Q: What does DFT-r2SCAN give for O7P2Sb [P21/c]?
A: The antimony 5s occupation number per atom is 1.2, the VBM-referenced center of mass of the occupied Sb 5s partial DOS is -7.00 eV, the antimony 5p occupation number per atom is 1.2, the VBM-referenced center of mass of the occupied Sb 5p partial DOS is -6.37 eV, the phosphorus 3p occupation number per atom is 1.1 and the VBM-referenced center of mass of the occupied P 3p partial DOS is -6.29 eV.